First-principles data

| Formula | Space group | Theory | Result |
|---|---|---|---|
| monoclinic Zr₃Co₄As₄ | Pm, no. 6 | r2SCAN | average volume of zirconium atoms by Bader partitioning 13.8 Å^3; average volume of cobalt atoms by Bader partitioning 13.1 Å^3; average volume of arsenic atoms by Bader partitioning 20.7 Å^3 |
| tetragonal Y₂VZnN | P4/mmm, no. 123 | r2SCAN | average volume of yttrium atoms by Bader partitioning 16.2 Å^3; average volume of vanadium atoms by Bader partitioning 18.2 Å^3; average volume of zinc atoms by Bader partitioning 28.9 Å^3; average volume of nitrogen atoms by Bader partitioning 13.8 Å^3 |
| tetragonal Ti₅Ru₄Ga | P4/mmm, no. 123 | r2SCAN | average volume of titanium atoms by Bader partitioning 9.6 Å^3; average volume of ruthenium atoms by Bader partitioning 19.9 Å^3; average volume of gallium atoms by Bader partitioning 18.8 Å^3 |
| tetragonal Cs₅AgBr₄ | I4/mmm, no. 139 | r2SCAN+rVV10 | average volume of cesium atoms by Bader partitioning 41.8 Å^3; average volume of silver atoms by Bader partitioning 53.3 Å^3; average volume of bromine atoms by Bader partitioning 49.2 Å^3 |
| trigonal In₂Ga₇ | P3̄1m, no. 162 | r2SCAN | average volume of indium atoms by Bader partitioning 22.9 Å^3; average volume of gallium atoms by Bader partitioning 19.8 Å^3 |
| monoclinic PtTeICl | P2₁/m, no. 11 | r2SCAN+rVV10 | average volume of platinum atoms by Bader partitioning 20.8 Å^3; average volume of tellurium atoms by Bader partitioning 23.2 Å^3; average volume of iodine atoms by Bader partitioning 31.4 Å^3; average volume of chlorine atoms by Bader partitioning 28.3 Å^3 |
| tetragonal Sc₅Rh₄Sn | P4/mmm, no. 123 | r2SCAN | average volume of scandium atoms by Bader partitioning 10.7 Å^3; average volume of rhodium atoms by Bader partitioning 23.6 Å^3; average volume of tin atoms by Bader partitioning 30.8 Å^3 |
| orthorhombic SrPdZn₂Si | Imm2, no. 44 | r2SCAN | average volume of strontium atoms by Bader partitioning 18.3 Å^3; average volume of palladium atoms by Bader partitioning 22.4 Å^3; average volume of zinc atoms by Bader partitioning 17.6 Å^3; average volume of silicon atoms by Bader partitioning 20.4 Å^3 |